C20H17ClN2O4 (P1); r2SCAN+rVV10; field gradient Vzz (Cl) 0.87 ×10²¹ V/m²; field gradient's asymmetry (Cl) 0.14; quadrupole coupling size (Cl) 1.73 MHz; highest NQR line (Cl) 0.866 MHz
La6Ge2PS3 (C2/m); r2SCAN+rVV10; field gradient Vzz (P) 0.77 ×10²¹ V/m²; field gradient's asymmetry (P) 0.60